{"formula": "PdIr2Y3", "sg": "No. 123", "xc": "MACE-MPA-0 (machine-learned potential)", "elastic stiffness coefficient c44 [GPa]": 41.63, "Hill-averaged Poisson ratio": 0.361, "polycrystalline P-wave velocity [km/s]": 3.950, "transverse wave speed cT in a polycrystalline solid [km/s]": 1.840, "elastic Debye temperature θD [K]": 224.3}
{"formula": "SnGe3Si2N8", "sg": "No. 160", "xc": "PET-OMat-S (machine-learned potential)", "elastic stiffness coefficient c44 [GPa]": 130.1, "Hill-averaged Poisson ratio": 0.220, "theoretical Vickers hardness (Hv, empirical model) [GPa]": 23.28, "polycrystalline P-wave velocity [km/s]": 8.551, "transverse wave speed cT in a polycrystalline solid [km/s]": 5.122, "elastic Debye temperature θD [K]": 778.2}